First-principles data

At the DFT-r2SCAN level, an O atom (neighbours Ga at 1.84 Å (which has 4 O), Ga at 1.85 Å (4 O), Ga at 1.93 Å (3 O); 3.67 Å from the defect) at an O vacancy (charge +1; the missing O was bonded to 3 Ga; nearest metals Ga at 1.8 Å, Ga at 2.1 Å, Ga at 2.6 Å, Ga at 3.1 Å and Ga at 3.1 Å) in amorphous Ga-Zn oxide (Ga:Zn = 5:1) (remark: a learned potential made the glass; this form is never the stable one in HSE06) shows a s-projected atomic spin population (PAW sphere) of 0.006 electrons and a p-orbital spin population in the atom's PAW sphere of 0.037 electrons.
At the LAK on r2SCAN geometries level, an O atom (neighbours Ga at 1.92 Å (which has 3 O), Zn at 1.99 Å (4 O), Zn at 2.13 Å (4 O), In at 2.25 Å (4 O); 2.93 Å from the defect) at an O vacancy holding one H (charge 0; as H on metal; the missing O was bonded to 2 In and 1 Ga; nearest metals Ga at 1.7 Å, In at 2.6 Å, Ga at 2.9 Å, Zn at 3.2 Å and Ga at 3.5 Å) in amorphous InGaZnO4 of low density (5.53 g/cm³) (remark: a learned potential made the glass; it may ionize in a larger cell; this form is never the stable one in HSE06) shows a s-projected atomic spin population (PAW sphere) of 0.012 electrons and a p-orbital spin population in the atom's PAW sphere of 0.058 electrons.
At the HSE06 on r2SCAN geometries level, an In atom (neighbours O at 2.09, 2.16, 2.18, 2.24 and 2.34 Å; H at 2.20 Å; nearest metal Zn at 2.91 Å; 2.09 Å from the defect) at an O vacancy holding one H (charge 0; as H on metal; the missing O was bonded to 1 In, 1 Ga and 2 Zn; nearest metals Zn at 1.9 Å, Ga at 2.0 Å, In at 2.1 Å, Zn at 2.3 Å and Zn at 3.4 Å) in amorphous InGaZnO_x (In/Ga/Zn molar ratio 1/1/2) (remark: a learned potential made the glass; it may ionize in a larger cell; this form is never the stable one in HSE06) shows a s-projected atomic spin population (PAW sphere) of 0.003 electrons, a p-orbital spin population in the atom's PAW sphere of 0.002 electrons and a local d spin magnetization in the PAW sphere of 0.001 electrons.
According to DFT-r2SCAN, an O atom (neighbours Ga at 1.94 Å (which has 3 O), Zn at 1.98 Å (4 O), Ga at 2.08 Å (5 O), In at 2.22 Å (5 O); 2.76 Å from the defect) at an O vacancy (charge +1; the missing O was bonded to 1 Ga and 3 Zn; nearest metals Ga at 1.7 Å, Zn at 1.7 Å, Zn at 2.2 Å, Zn at 2.6 Å and Zn at 2.9 Å) in amorphous InGaZnO_x (In/Ga/Zn molar ratio 1/1/4) (remark: a learned potential made the glass; this form is never the stable one in HSE06) has a s-projected atomic spin population (PAW sphere) of 0.003 electrons and a p-orbital spin population in the atom's PAW sphere of 0.045 electrons.
According to HSE06 on r2SCAN geometries, an O atom (neighbours Ga at 1.87 Å (which has 3 O), In at 2.23 Å (5 O), In at 2.29 Å (6 O), In at 2.32 Å (6 O); 2.68 Å from the defect) at an O vacancy (charge +1; the missing O was bonded to 2 In, 1 Ga and 1 Zn; nearest metals Ga at 1.8 Å, In at 2.0 Å, Zn at 2.4 Å, In at 2.7 Å and In at 3.6 Å) in amorphous In-Ga-Zn oxide (In:Ga:Zn = 5:1:6) (remark: a learned potential made the glass; this form is never the stable one in HSE06) has a s-projected atomic spin population (PAW sphere) of 0.005 electrons and a p-orbital spin population in the atom's PAW sphere of 0.066 electrons.
At the LAK on r2SCAN geometries level, an H atom (neighbours Zn at 1.72 Å (which has 3 O); nearest O at 2.41 and 2.43 Å) with the most spin in its sphere at an O vacancy holding two H (charge +1; as two H on metals; the missing O was bonded to 2 Ga and 1 Zn; nearest metals Ga at 1.7 Å, Zn at 1.8 Å, Ga at 2.9 Å, Zn at 3.5 Å and Zn at 3.5 Å) in amorphous gallium zinc oxide with an atomic Ga:Zn ratio of 1:5 (remark: a learned potential made the glass; this form is never the stable one in HSE06) shows a s-projected atomic spin population (PAW sphere) of 0.213 electrons.
At the LAK on r2SCAN geometries level, a Ga atom (neighbours O at 1.87, 1.88, 1.90, 2.01 and 2.21 Å; nearest metal Ga at 3.08 Å; 4.47 Å from the defect) at an O vacancy (charge +1; the missing O was bonded to 1 In and 2 Ga; nearest metals Ga at 1.8 Å, Ga at 2.0 Å, In at 3.1 Å, Ga at 3.2 Å and Zn at 3.3 Å) in amorphous InGaZnO_x (In/Ga/Zn molar ratio 1/4/1) (remark: a learned potential made the glass; this form is never the stable one in HSE06) shows a s-projected atomic spin population (PAW sphere) of 0.004 electrons, a p-orbital spin population in the atom's PAW sphere of 0.002 electrons and a local d spin magnetization in the PAW sphere of 0.001 electrons.
At the HSE06 on r2SCAN geometries level, a Zn atom (neighbours O at 1.89, 1.95 and 1.96 Å; nearest metal Ga at 2.94 Å; 3.89 Å from the defect) at an O vacancy (charge +1; the missing O was bonded to 1 Ga and 3 Zn; nearest metals Ga at 1.9 Å, Zn at 2.2 Å, Zn at 2.3 Å, Zn at 2.5 Å and Zn at 3.5 Å) in amorphous gallium zinc oxide with an atomic Ga:Zn ratio of 1:2 (remark: a learned potential made the glass; it may ionize in a larger cell; this form is never the stable one in HSE06) shows a s-projected atomic spin population (PAW sphere) of 0.006 electrons, a p-orbital spin population in the atom's PAW sphere of 0.002 electrons and a local d spin magnetization in the PAW sphere of 0.000 electrons.
According to LAK on r2SCAN geometries, a Ga atom (neighbours O at 1.86, 1.87, 1.88 and 1.94 Å; nearest metal Ga at 2.81 Å; 1.96 Å from the defect) at an O vacancy (charge +1; the missing O was bonded to 1 In and 2 Ga; nearest metals Ga at 1.9 Å, Ga at 2.0 Å, In at 2.5 Å, In at 2.9 Å and Ga at 3.2 Å) in amorphous In-Ga oxide (In:Ga = 1:1) (remark: a learned potential made the glass; it may ionize in a larger cell; this form is never the stable one in HSE06) has a s-projected atomic spin population (PAW sphere) of 0.011 electrons, a p-orbital spin population in the atom's PAW sphere of 0.024 electrons and a local d spin magnetization in the PAW sphere of 0.013 electrons.
At the HSE06 on r2SCAN geometries level, an In atom (neighbours O at 2.08, 2.08, 2.11, 2.28, 2.37 and 2.60 Å; nearest metal Zn at 3.09 Å; 4.84 Å from the defect) at an O vacancy (charge +1; the missing O was bonded to 2 In and 1 Ga; nearest metals Ga at 1.8 Å, In at 2.0 Å, In at 2.9 Å, In at 3.3 Å and Zn at 3.3 Å) in amorphous In-Ga-Zn oxide (In:Ga:Zn = 3:1:1) (remark: a learned potential made the glass; this form is never the stable one in HSE06) shows a s-projected atomic spin population (PAW sphere) of 0.004 electrons, a p-orbital spin population in the atom's PAW sphere of 0.001 electrons and a local d spin magnetization in the PAW sphere of 0.000 electrons.
According to DFT-r2SCAN, an O atom (neighbours Zn at 1.97 Å (which has 4 O), Zn at 2.04 Å (4 O), Zn at 2.07 Å (4 O), In at 2.12 Å (4 O); 3.04 Å from the defect) at an O vacancy (charge +1; the missing O was bonded to 4 In; nearest metals In at 2.1 Å, In at 2.3 Å, In at 2.4 Å, In at 2.4 Å and Zn at 3.3 Å) in amorphous indium zinc oxide with an atomic In:Zn ratio of 1:1 (remark: a learned potential made the glass; it may ionize in a larger cell; this form is never the stable one in HSE06) has a s-projected atomic spin population (PAW sphere) of 0.006 electrons and a p-orbital spin population in the atom's PAW sphere of 0.046 electrons.
At the DFT-r2SCAN level, an In atom (neighbours O at 2.10, 2.15, 2.16, 2.16 and 2.19 Å; nearest metal In at 2.93 Å; 2.15 Å from the defect) at an O vacancy (charge +1; the missing O was bonded to 4 In; nearest metals In at 1.9 Å, In at 2.1 Å, In at 2.4 Å, In at 2.9 Å and In at 3.7 Å) in amorphous indium zinc oxide with an atomic In:Zn ratio of 5:1 (remark: a learned potential made the glass; it may ionize in a larger cell; this form is never the stable one in HSE06) shows a s-projected atomic spin population (PAW sphere) of 0.016 electrons, a p-orbital spin population in the atom's PAW sphere of 0.017 electrons and a local d spin magnetization in the PAW sphere of 0.009 electrons.
According to DFT-r2SCAN, an In atom (neighbours O at 2.04, 2.13, 2.16, 2.26, 2.33 and 2.37 Å; nearest metal Zn at 3.03 Å; 3.87 Å from the defect) at interstitial H (charge 0; as H on metal; nearest metals Zn at 1.7 Å, Zn at 1.8 Å, Zn at 3.0 Å, In at 3.6 Å and In at 3.7 Å) in amorphous InGaZnO_x (In/Ga/Zn molar ratio 3/1/2) (remark: a learned potential made the glass; the structure isn't a minimum in HSE06; this form is never the stable one in HSE06) has a s-projected atomic spin population (PAW sphere) of -0.002 electrons, a p-orbital spin population in the atom's PAW sphere of -0.001 electrons and a local d spin magnetization in the PAW sphere of 0.000 electrons.
At the HSE06 on r2SCAN geometries level, an O atom (neighbours Zn at 1.98 Å (which has 3 O), Zn at 1.99 Å (5 O), Zn at 2.00 Å (5 O), Zn at 2.01 Å (4 O); 2.72 Å from the defect) at an O vacancy holding two H (charge +1; as two H on metals; the missing O was bonded to 1 In and 3 Zn; nearest metals Zn at 1.9 Å, Zn at 2.1 Å, Zn at 2.2 Å, In at 2.4 Å and Zn at 3.0 Å) in amorphous indium zinc oxide with an atomic In:Zn ratio of 1:3 (remark: a learned potential made the glass; the structure isn't a minimum in HSE06; this form is never the stable one in HSE06) shows a s-projected atomic spin population (PAW sphere) of 0.002 electrons and a p-orbital spin population in the atom's PAW sphere of 0.061 electrons.
According to HSE06 on r2SCAN geometries, an H atom (neighbours Ga at 1.61 Å (which has 3 O), Ga at 2.16 Å (3 O); nearest O at 2.60 and 2.69 Å) at an O vacancy holding one H (charge 0; as H on metal; the missing O was bonded to 3 Ga; nearest metals Ga at 1.8 Å, Ga at 1.9 Å, Ga at 2.1 Å, Ga at 3.1 Å and Ga at 3.3 Å) in am-Ga₂O₃ (remark: a learned potential made the glass; this form is never the stable one in HSE06) has a s-projected atomic spin population (PAW sphere) of 0.025 electrons.
According to LAK on r2SCAN geometries, an O atom (neighbours Zn at 1.97 Å (which has 4 O), Zn at 2.00 Å (4 O), In at 2.14 Å (4 O), In at 2.21 Å (6 O); 3.53 Å from the defect) at an O vacancy holding one H (charge 0; as H on metal; the missing O was bonded to 2 In, 1 Ga and 1 Zn; nearest metals In at 1.7 Å, Zn at 1.9 Å, Ga at 2.5 Å, In at 2.7 Å and Zn at 3.9 Å) in amorphous InGaZnO_x (In/Ga/Zn molar ratio 1/2/1) (remark: a learned potential made the glass; this form is never the stable one in HSE06) has a s-projected atomic spin population (PAW sphere) of 0.003 electrons and a p-orbital spin population in the atom's PAW sphere of 0.028 electrons.